DFT results

Within r2SCAN meta-GGA, Rb3AuI2 [I4/mmm] is found to have a calculated E$_g$^dir of 3.353 eV.
NaGeN [P6$_3$mc] was studied in AM05, where its calculated E$_g$^dir equals 2.031 eV.